crystal; space group; theory; average volume per atom [Å^3/atom]
URuSb2; P4/nmm; PET-OMat-S (machine-learned potential); 22.0